We ran LDA on CrMnS2 (chromium manganese sulfide) (No. 123) and found that its average DOS within approximately ±0.2 eV of the Fermi level is 0.780 states/eV per atom, its mean Fermi velocity ⟨v_F⟩ is 5.027 10⁵ m/s, its spin polarization near the Fermi level is -5.82 % and its maximum local spin moment is 3.182 μB. When wurtzite zinc monoxide (No. 186) (+0.5% [11-20] uniaxial strain) is calculated with Tersoff (force field), the elastic strain energy is 0.106 meV atom⁻¹ and the uniaxial stress (tension positive) is 0.532 GPa.